First-principles data

Hf2Zr6ON [Fm-3m]
functional: HSE12
remark: doubtful: it includes the strain energy of another functional's geometry
energy of mixing from HfZr3O and HfZr3N in the Pm-3m structure: -10.71 meV/atom